Simulation summary

| formula | case | method | remark | result |
|---|---|---|---|---|
| vacuum-separated HfO₂ (010) slab containing 6 cation planes and constructed from the non-centrosymmetric orthorhombic structure (space group Pca2_1) | polar direction c, strained -1.5% along both in-plane directions, no surface passivation | r2SCAN+rVV10 | not checked against measurements; it may have no barrier to the lower form; only metastable | surface formation energy (mean of both faces, relative to the equally strained crystal) 2.4 J/m2; E_rel (ref. bulk m-phase, P21/c, at zero strain) 713.4 meV per cation; energy relative to the most stable structure found for this film 153 meV per cation; magnitude of the vacuum-level offset between the two faces 0.00 eV |
| a free-standing (10-10) film of 10 cation layers cut from α (corundum, R-3c) Ga2O3 | indexed on a 5.0 × 5.0 × 13.4 Å cell, bare | r2SCAN on r2SCAN+rVV10 geometries | not checked against measurements | surface formation energy (mean of both faces) 1.8 J/m2; ΔE vs. bulk β (C2/m) 398.7 meV per cation; relative energy of the source crystal with respect to bulk monoclinic β (C2/m) 28.6 meV per cation; magnitude of the vacuum-level offset between the two faces 0.00 eV |